{"compound": "RbLi2F3", "space_group": "I4/mmm", "method": "DD-RSH-CAM", "calculated VBM–CBM gap [eV]": 13.57}
{"compound": "Mg3ZnO4", "space_group": "P4/nmm", "system": "-2.25% biaxial strain in the (001) plane", "method": "DFT (PBEsol)", "calculated VBM–CBM gap [eV]": 2.48}
{"compound": "EuCuSF", "space_group": "No. 129", "method": "HSE06 hybrid DFT", "calculated VBM–CBM gap [eV]": 2.12}
{"compound": "NbVO5", "space_group": "No. 31", "method": "DD-r²SCANH", "calculated VBM–CBM gap [eV]": 3.79}
{"compound": "CdV2Te4", "space_group": "No. 12", "system": "in the MgV2Te4 lattice", "method": "DFT (PBEsol)", "calculated VBM–CBM gap [eV]": 0.00}
{"compound": "GaSCl", "space_group": "No. 11", "method": "r²SCAN+D3(BJ)-ATM+SOC", "calculated VBM–CBM gap [eV]": 3.09}
{"compound": "VMo2S5Se", "space_group": "No. 156", "system": "in the WMo2S5Se lattice", "method": "r²SCAN+D3(BJ)", "calculated VBM–CBM gap [eV]": 0.00}
{"compound": "Ti4AlO2S", "space_group": "P-6m2", "method": "HSE12s", "calculated VBM–CBM gap [eV]": 0.00}
{"compound": "Pb2ZnI6", "space_group": "No. 162", "method": "HSE06+D3", "calculated VBM–CBM gap [eV]": 2.94}
{"compound": "ordered MgS0.6Se0.4", "space_group": "No. 8", "system": "biaxially strained by -2.4% in the (001) plane", "method": "r2SCAN meta-GGA", "calculated VBM–CBM gap [eV]": 3.50}
{"compound": "NbHf3C4", "space_group": "Pmmm", "method": "HISS", "calculated VBM–CBM gap [eV]": 0.00}
{"compound": "Sr2OS", "space_group": "No. 166", "system": "in the Ba2OS lattice", "method": "HSE06 hybrid DFT", "calculated VBM–CBM gap [eV]": 3.35}
{"compound": "Sc2SnN", "space_group": "No. 166", "method": "HSE06 hybrid DFT", "calculated VBM–CBM gap [eV]": 0.00}
{"compound": "B4P2AsSb", "space_group": "No. 38", "system": "P = 7.5 GPa", "method": "mBJ", "calculated VBM–CBM gap [eV]": 1.09}
{"compound": "ordered Mg0.5Cd0.5S0.5Te0.5", "space_group": "No. 156", "method": "r²SCAN50", "calculated VBM–CBM gap [eV]": 3.87}
{"compound": "ScBiSb2Se2Te4", "space_group": "No. 6", "system": "biaxially strained by +1.5% in the (010) plane", "method": "rev-vdW-DF2", "calculated VBM–CBM gap [eV]": 0.57}